DFT results

Task: estimate the r²SCAN+rVV10 result for a (110)-oriented surface of GeTe₂Tl (#113).
Answer: surface energy 0.2 J/m²

Task: estimate the DFT (r2SCAN) result for a (001)-oriented surface of HfPtRuSb₂Zr (#25) (remark: may be polar).
Answer: surface energy 1.8 J/m²

Q: What does DFT (r2SCAN) give for the (11-22) surface of Nb4As3N (P63/mmc)?
A: The surface energy is 1.9 J/m².

Task: estimate the DFT (r2SCAN) result for the (001) surface of Cu3TeS2 (Imm2).
Answer: surface energy 0.4 J/m²

Q: What does DFT (r2SCAN) give for a (02-21)-oriented surface of LaN₃W (#161)?
A: The surface energy is 1.5 J/m².

Q: What does DFT (r2SCAN) give for a (100)-oriented surface of BaO₆PbSi₂ (#63)?
A: The surface energy is 0.9 J/m².

Q: What does r²SCAN+rVV10 give for the (221) surface of ZnInSbTe (Cc)?
A: The surface energy is 0.6 J/m².

Task: estimate the DFT (r2SCAN) result for a (111)-oriented surface of N₃NdW (#33) (remark: may be polar).
Answer: surface energy 1.7 J/m²

Task: estimate the r²SCAN+rVV10 result for a (112)-oriented surface of alpha-F₂Pb (#62).
Answer: surface energy 0.5 J/m²

Q: What does DFT (r2SCAN) give for a (172)-oriented surface of BeGa₄S₇ (#44)?
A: The surface energy is 0.6 J/m².

Q: What does r²SCAN+rVV10 give for a (301)-oriented surface of GaPt₃Zn₂ (#47)?
A: The surface energy is 1.5 J/m².

Task: estimate the r²SCAN+rVV10 result for a (110)-oriented surface of C₁₄H₂₄ (#12).
Answer: surface energy 0.1 J/m²

Task: estimate the DFT (r2SCAN) result for a (10-11)-oriented surface of C₂GeSi (#156).
Answer: surface energy 2.7 J/m²

Task: estimate the r²SCAN+D4 result for a (100)-oriented surface of C₂H₆B₂F₂ (#2).
Answer: surface energy 0.1 J/m²

Task: estimate the DFT (r2SCAN) result for the (21-30) surface of MgCdInAsSe2 (P63mc).
Answer: surface energy 0.5 J/m²

Q: What does DFT (r2SCAN) give for a (20-1)-oriented surface of Al₃O₆Sc (#8)?
A: The surface energy is 1.1 J/m².